formula	system	method	remark	result
solution reaction H2O + Ti(NH2)3(NHTi(NH2)3) → Ti(NH2)4 + Ti(OH)(NH2)3 (solvent: water)	pure water as a continuum only, non-dissociated solutes at 1 mol/L	ωB97M-V/SMD//B3LYP-D4	checked against only a few measurements	Gibbs energy of reaction at 25 °C -93.4 kJ/mol; electronic energy of reaction -76.7 kJ/mol
solution reaction H2O2 + Ti(OH)3(OTiF(OH)2) → TiF(OH)2(OOH) + Ti(OH)4 (solvent: water)	pure water as a continuum only, non-dissociated solutes at 1 mol/L	ωB97M-V/C-PCM//B3LYP-D4	checked against only a few measurements	Gibbs energy of reaction at 25 °C 2.5 kJ/mol